Within MACE-MPA-0 (machine-learned potential), PbVO2S (space group P4/mmm, #123) (pressurized to 9 GPa) is found to have a volume of 14.8 Å³/atom.